r2SCAN+rVV10 run on Pt(111)-(2×2) with 0.25 ML of O in fcc sites, surface Pt atom (bonded to 9 Pt, and to O of the adsorbate; 1.1 Å below the adsorbate-free surface's top heavy atom) beside reacted acetic acid (split into C2H3O (on O and Pt) and OH (on Pt)), 0.94 nm⁻² coverage (remark: other products may be lower) finished: shortest Pt–Pt bond length = 2.71 Å, maximum Pt–Pt bond length = 2.88 Å, surface–adsorbate Pt–O bond length = 1.98 Å